Computed values

InNbO4 in Cmmm, no. 65, lattice fixed to that of BiNbO4 | HSE06@PBE | calculated lowest direct band-gap energy E_dir 3.483 eV
S4SnTi in P-3m1, no. 164, +1.6% equibiaxial strain in (0001) | PBEsol0 | calculated lowest direct band-gap energy E_dir 1.787 eV
Se2SrZn in P3m1, no. 156, at p = 0.5 GPa | HSE06@PBE | calculated lowest direct band-gap energy E_dir 1.896 eV
Cd2SeTe in P-4m2, no. 115 | mBJ | calculated lowest direct band-gap energy E_dir 1.682 eV
CsCl-type CsAu in Pm-3m, +1% uniaxial strain along [110] | B3LYP | calculated lowest direct band-gap energy E_dir 2.642 eV
B6N5P in Cm, no. 8, -2% equibiaxial strain in (010) | HSE06@PBE | calculated lowest direct band-gap energy E_dir 3.269 eV
Rb2GeSe3 in C2/m, +1.5% biaxial strain in the (001) plane | PBE0@PBE | calculated lowest direct band-gap energy E_dir 3.277 eV
H6LiNaSi in F-43m, no. 216, under uniaxial strain of +1% in the [111] direction, other dimensions fixed | GW (G0W0 from PBE) | calculated lowest direct band-gap energy E_dir 4.199 eV